Calculated properties

* BiIMg₄Se₂ [No. 82]: r2SCAN density 3.93 g/cm³, energy above competing phases 91 meV/atom, cohesive energy 2.91 eV/atom
* Ni₂VPb intermetallic [No. 129]: r2SCAN density 9.46 g/cm³, energy above competing phases 170 meV/atom, cohesive energy 4.20 eV/atom, states at Fermi level 0.65 per eV per atom
* SrB₅C₂N₂H₃ [No. 36]: r2SCAN density 2.67 g/cm³, energy above competing phases 54 meV/atom, cohesive energy 5.60 eV/atom
* FeB (iron monoboride) [No. 62]: PBEsol density 7.18 g/cm³, energy above competing phases -60 meV/atom, states at Fermi level 0.82 per eV per atom [experimental value: density 6.75 g/cm³]
* B₂BaO₈Si₂ [No. 147]: r2SCAN density 3.61 g/cm³, cohesive energy 6.53 eV/atom
* K2ZnZrSe3S [Cm]: r2SCAN+rVV10 density 4.13 g/cm³, energy above competing phases 28 meV/atom, cohesive energy 4.00 eV/atom
* NaFePt₂ intermetallic [No. 62]: r2SCAN density 11.49 g/cm³, energy above competing phases 241 meV/atom, cohesive energy 4.38 eV/atom, states at Fermi level 0.38 per eV per atom
* Au₂AlO₂ (gold aluminum oxide) [No. 164]: r2SCAN density 12.42 g/cm³, cohesive energy 4.71 eV/atom, states at Fermi level 0.098 per eV per atom